Calculated properties

wurtzite AlN (P63mc), B on Al's site next to interstitial N, charge +1, spin 1, about Cs symmetry, nucleus: N with 1 N at 1.27 Å and 2 Al at 1.89 Å, part of the defect, 1.27 Å from the atom with the most spin by r²SCAN on HSE06 geometries (remark: the ground state is unsure) → quadrupolar coupling constant CQ for nitrogen-14 -1.91 MHz, site spin magnetisation (Voronoi-cell integration) 0.724 electrons